Computed values

At the PBEsol level, the band of the Si-O stretch of OH bonded to Si (the lower in wavenumber of 2 such; one mode per cell) at the reacting site before the step O-Hf(C5H5)(NMe2)2* → O-HfH(C5H5)(NMe2)* + MeN=CH2 (earlier: HfCp(NMe2)3 binds at O-H and loses NMe2 as HNMe2) on α-cristobalite SiO2(101) with a single-silanol density of 4.9 nm⁻² (supercell cross-section 1.6 nm²) (remark: such values missed their lab check in r2SCAN+rVV10) shows a band position (harmonic approximation) of 894 cm-1.